Calculated properties

Sn$_2$TiZr$_2$Se$_{10}$ [P3m1], uniaxial [1$\bar{1}$00] strain of -2.4% by HSE06+D3 -> calculated lowest direct bandgap 0.848 eV, elastic strain energy 4.857 meV atom⁻¹, uniaxial stress (tension positive) -2.699 GPa
TiHfMgO$_5$ [Cmc2$_1$], (001) plane strained biaxially by +2.4% by DFT (r2SCAN) -> calculated lowest direct bandgap 3.611 eV
C$_{30}$H$_{10}$F$_6$N$_2$O$_4$S$_2$ [P2$_1$/c] by rev-vdW-DF2 -> calculated lowest direct bandgap 0.794 eV
Zn$_2$SnCdO$_4$ [P2/m], using the MgSnZn$_2$O$_4$ cell parameters by PBEsol+D3(BJ) (remark: doubtful: the gap is so narrow that the bands may be crossed or inverted) -> calculated lowest direct bandgap 1.136 eV
ScNaCs$_2$Cl$_6$ double perovskite, (001) plane strained biaxially by -2% by rSCAN -> calculated lowest direct bandgap 4.367 eV
C$_{18}$H$_{14}$N$_2$S$_4$ [P2$_1$/c], +1% equibiaxial strain in (100), other strain components zero by rVV10 -> calculated lowest direct bandgap 2.313 eV
ordered Li$_3$As$_{0.5}$P$_{0.5}$ [P$\bar{6}$m2] by BEEF-vdW -> calculated lowest direct bandgap 2.222 eV
antifluorite Rb$_2$O by sX-LDA -> calculated lowest direct bandgap 2.945 eV
AsS [C2/c] by r²SCAN+rVV10 -> calculated lowest direct bandgap 2.186 eV
Rh$_4$Ti$_4$Sb$_3$As [P$\bar{4}$3m] by DD-PBE0 -> calculated lowest direct bandgap 1.078 eV, median energy of optical transitions 3.421 eV
Sc2O3 [R-3c] by GW (G0W0@r²SCAN) -> calculated lowest direct bandgap 6.771 eV [lab value: Sc2O3 (cubic, Ia-3): band gap = 6.0 eV]
SnS2 [Fd-3m], +3.6% shear strain between [001] and [110] by hybrid DFT (HSE06) -> calculated lowest direct bandgap 2.139 eV, hole effective mass m$_h$* harmonically averaged over directions 0.805 mₑ, elastic strain energy 3.597 meV atom⁻¹, shear stress τ 1.370 GPa [lab value: unstrained SnS2 (CdI2 type, P-3m1): smallest direct gap = 2.88 eV (single crystal, forbidden direct transitions, optical absorption)]
Cd$_4$BeSe$_3$Te$_2$ [Imm2] by DFT (r2SCAN) -> calculated lowest direct bandgap 1.002 eV
C$_3$H$_3$N$_7$O$_3$ [P$\bar{1}$] by HSE06+D3 -> calculated lowest direct bandgap 4.454 eV, hole effective mass m$_h$* harmonically averaged over directions 4.260 mₑ
Cs2Rb2Au2PAs [Pm], on the lattice of Cs2Rb2Ag2PAs by hybrid DFT (HSE06) -> calculated lowest direct bandgap 1.453 eV
LuOI [P4/nmm], using the NpOI cell parameters by rVV10 -> calculated lowest direct bandgap 3.006 eV